With MACE-MPA-0 (machine-learned potential), we obtain for SnLa4AsTe2 (P2/m, #10) an E_f of -1.44 eV per atom.
Calculations on GaAlNi2Ca (I-4m2, #119) with HSEsol yield a calculated VBM–CBM gap of 0.00 eV.
Calculations on Hf2Se3 (C2/m, #12) with SevenNet-0 (machine-learned potential) yield a lowest Γ-point phonon frequency excluding acoustic modes (imaginary reported as negative) of 21.03 cm⁻¹.
With PET-OMat-S (machine-learned potential), we obtain for NiCu4Ag4 (I4/mmm) an E_f of 0.13 eV per atom.
With GGA-PBEsol, we obtain for Sc3SbO3 (C2/m) a calculated VBM–CBM gap of 0.00 eV.
With RS-DDH, we obtain for AlSeCl7 (P1, #1) a calculated lowest direct bandgap of 5.207 eV.
With PET-MAD-S 1.6+D3(BJ) (machine-learned potential), we obtain for Ga5H9 (I4mm, #107) (at 0.5 GPa) a cell volume per atom of 16.1 Å3/atom.
Calculations on Pd7Cd (Fm-3m) (+2.4% biaxial strain in the (110) plane) with HISS yield a cell volume per atom of 15.7 Å3/atom.
With LDA, we obtain for C7H5As (Pc, #7) an electron effective mass m* of 2.30 m0.
With MACE-MPA-0 (machine-learned potential), we obtain for NiPtCo2 (P4/mmm, #123) an E_f of -0.06 eV per atom.
With PBEsol+D3, we obtain for LaAgRb2Cl6 (Fm-3m, #225) (-0.75% biaxial strain in the (110) plane) a calculated lowest direct bandgap of 3.551 eV.
Calculations on RuNiSmGe2 (I-4m2, #119) (at 4.5 GPa) with PBEsol+U yield a net magnetization of 1.21 μB per atom.
Calculations on KLuS2 (P63/mmc) with GGA-PBEsol yield a C13 of 24.79 GPa, a C33 of 87.09 GPa, a C44 of 28.41 GPa, a VRH Poisson's ratio of 0.234, a longitudinal wave speed cL in a polycrystal of 4.337 km s⁻¹ and a polycrystalline transverse sound velocity of 2.557 km s⁻¹.
Calculations on Fe2Sr2NaN3 (Cc, #9) with GGA-PBEsol yield a cell volume per atom of 15.6 Å3/atom.
Calculations on Pd7Pt5 (Cm, #8) with SevenNet-0 (machine-learned potential) yield a polycrystalline shear modulus in the Voigt-Reuss-Hill approximation of 49.99 GPa, a VRH-averaged elastic modulus E of 137.8 GPa, a VRH Poisson's ratio of 0.378, a longitudinal wave speed cL in a polycrystal of 4.083 km s⁻¹, a polycrystalline transverse sound velocity of 1.806 km s⁻¹ and a Debye temperature ΘD from the average sound velocity of 243.2 K.
With GGA-PBEsol, we obtain for PbCu7 (I4/mmm, #139) a C33 of 142.8 GPa, a C44 of 49.45 GPa, a VRH Poisson's ratio of 0.391, a longitudinal wave speed cL in a polycrystal of 4.094 km s⁻¹, a polycrystalline transverse sound velocity of 1.734 km s⁻¹ and a Debye temperature ΘD from the average sound velocity of 247.9 K.
With GGA-PBEsol, we obtain for Nb5Ta4 (P-3m1, #164) a lattice constant a of 4.637 Å, a unit-cell parameter c of 8.495 Å, a D_calc of 12.47 g/cm3 and a mean nearest-neighbour (NN) spacing of 2.818 Å.
Calculations on K2CP2 (I4/mmm, #139) with rSCAN (remark: doubtful: it includes the strain energy of another functional's geometry) yield an E_f of -0.15 eV per atom.
Calculations on PtNi5Fe4 (Amm2, #38) with PET-OMat-S (machine-learned potential) (remark: without LO-TO splitting) yield a highest optical phonon frequency at Γ of 278 cm⁻¹.
Calculations on Al4Ga2As3N3 (P3m1, #156) with GGA-PBEsol yield a calculated VBM–CBM gap of 0.00 eV.
Calculations on GaAl2Ir3Sr3Ba3 (Cm, #8) (-0.8% uniaxial strain along [010]) with r²SCAN yield a lattice constant a of 7.525 Å, a lattice constant b of 12.88 Å, a unit-cell parameter c of 9.007 Å, a D_calc of 5.436 g/cm3, a mean nearest-neighbour (NN) spacing of 2.890 Å and a minimum distance from Al to its nearest neighbors of 2.480 Å.
With r²SCAN, we obtain for a 2D form of TaZrHfS6 a N(E) within ~0.2 eV of EF of 0.333 states/eV per atom.
With GGA-PBEsol, we obtain for SrRbSb (P6_3/mmc, #194) an E_f of -0.75 eV per atom.
With rVV10, we obtain for C2H7ClN4O5 (P2_1/c, #14) a cell volume per atom of 9.3 Å3/atom.